Simulation summary

formula; symmetry; system; theory; remark; result; observed
tetragonal Sr₃Te₂S; I4/mmm; substitutional I on the Te site; HSE; further charges may be stable; "(0/+1) level relative to the valence band maximum 2.48 eV; donor ionization energy (0/+1) 0.03 eV"; -
GaN; -; substitutional Mn on the Ga site complexed with substitutional C on the Ga site; r²SCAN; -; "(+2/+3) level relative to the valence band maximum 0.43 eV; (+1/+2) level relative to the valence band maximum 0.62 eV; (0/+1) level relative to the valence band maximum 0.94 eV"; -
cubic Ba₂AlNbO₆; Fm-3m; substitutional N on the O site; r²SCAN with HSE06 band edges; -; luminescence band width at room temperature for capture of an electron by the defect with charge 0 0.67 eV; -
4H-Ag(10-10) surface; -; Ag termination above 2 Ag; r²SCAN; -; vacuum work function 4.3 eV; Ag (phase not stated): work function = 4.3 eV (in vacuum)
monoclinic CsPbAsO₄; P2₁/m; substitutional Tl on the Pb site, Δμ at the growth limit of lowest defect ΔH_f; r²SCAN with HSE06 band edges; -; formation energy with the Fermi level at midgap 0.15 eV; -
GaP; -; vacant Ga site complexed with substitutional N on the P site; r²SCAN; N_P–v_Ga can rearrange into a lower defect; "acceptor ionization energy (-1/0) 0.10 eV; (-2/-1) level relative to the valence band maximum 0.58 eV; (-3/-2) level relative to the valence band maximum 0.85 eV"; -
hexagonal Nb₃AsTe₃(11-20) surface; P6₃/m; Te termination above NbTe₂, Nb and Nb; r²SCAN; -; vacuum work function 4.9 eV; -
monoclinic CaAlTaO₅; C2/c; vacant O site, on the 8f position with (x, y, z) = (0.19, 0.44, 0.91); r²SCAN with HSE06 band edges; -; "unpaired-spin count for q = +2 0.00; unpaired-spin count for q = 0 0.00; unpaired-spin count for q = -1 1"; -
rhombohedral TiTa₃O₆; R-3; -; r²SCAN+U; -; "distance to the convex hull 10 meV/atom; crystal density 8.75 g/cc; formation energy with SOC -2.832 eV/atom"; -
sinoite (Si₂ON₂); -; substitutional Na on the Si site; DD-RSH-CAM; further charges may be stable; "(+1/+3) level relative to the valence band maximum 2.17 eV; (+1/+3) level's depth below the conduction band minimum 5.97 eV; (-1/+1) level relative to the valence band maximum 3.06 eV; (-1/+1) level's depth below the conduction band minimum 5.07 eV; (-2/-1) level relative to the valence band maximum 3.57 eV; (-2/-1) level's depth below the conduction band minimum 4.56 eV"; -
monoclinic RbTl₂IrBr₈; P2/m; -; r²SCAN+rVV10; -; formation enthalpy -0.8 eV/atom; -
monoclinic SrPt₂S₄(100) surface; P2₁/m; Sr termination above 2 S, from the bulk band edges; r²SCAN; -; ionization energy 5.0 eV; -